{"formula": "Si12CN15", "sg": "P-6", "xc": "B3LYP", "calculated widest gap in the density of states around EF [eV]": 2.669, "calculated ε(lowest unoccupied) − ε(highest occupied) [eV]": 2.164, "largest single-site spin moment (m_max) [μ_B]": 0.391}
{"formula": "Al5BP6", "sg": "Cm", "case": "neutral H interstitial (H_{i}), 36-atom supercell", "xc": "DFT-PBE", "calculated widest gap in the density of states around EF [eV]": 0.385, "calculated ε(lowest unoccupied) − ε(highest occupied) [eV]": 0.317}